Formula  System  Method  Remark  Initial-state oxygen 1s core-electron binding energy minus its mean value in the film without defects [eV]  Initial-state O 1s core-level binding energy shift relative to the same atom in the defect-free structure [eV]
In-Zn-O in the amorphous phase (In:Zn at. ratio 1:5)  O atom (bonded to 3 In and 1 Zn; 3.24 Å from the defect) at interstitial H (charge +1; as a hydroxyl; nearest metals Zn at 2.4 Å, Zn at 2.4 Å, Zn at 2.6 Å, Zn at 2.6 Å and In at 2.7 Å)  r2SCAN  not checked against measurements; a learned potential made the glass; without the cell's charged background, about 0.2 eV higher per unit of positive charge; with the core hole its sign may differ  0.17  0.06
amorphous In-Ga-Zn oxide (In:Ga:Zn = 4:1:1)  O atom (neighbours In at 2.05 Å (which has 5 O), In at 2.10 Å (6 O), In at 2.11 Å (5 O); 2.69 Å from the defect) at interstitial H (charge -1; as H on metal; nearest metals In at 1.8 Å, In at 2.1 Å, Zn at 3.0 Å, In at 3.1 Å and In at 3.4 Å)  r2SCAN  not checked against measurements; a learned potential made the glass; usually not the lowest form at this charge; without the cell's charged background, about 0.2 eV higher per unit of positive charge; with the core hole its sign may differ  -0.21  -0.69
amorphous In-Ga-Zn oxide (In:Ga:Zn = 2:1:3)  O atom (bonded to 1 In and 2 Zn; 3.13 Å from the defect) at interstitial H (charge +1; as a hydroxyl; nearest metals In at 2.5 Å, Zn at 2.6 Å, In at 2.6 Å, Zn at 2.7 Å and Zn at 2.8 Å)  r2SCAN  not checked against measurements; a learned potential made the glass; without the cell's charged background, about 0.2 eV higher per unit of positive charge; with the core hole its sign may differ  -0.39  0.06
amorphous In-Ga-Zn oxide (In:Ga:Zn = 3:2:1)  O atom (bonded to 2 In and 1 Ga; to 2 In and 2 Ga without the defect; 1.77 Å from the defect) at an O vacancy (charge +2; the missing O was bonded to 1 In and 2 Ga; nearest metals In at 1.9 Å, Ga at 2.2 Å, Ga at 2.7 Å, Ga at 3.4 Å and Ga at 3.5 Å)  r2SCAN  not checked against measurements; a learned potential made the glass; includes a lasting rearrangement of the glass; without the cell's charged background, about 0.2 eV higher per unit of positive charge; with the core hole its sign may differ  0.15  0.27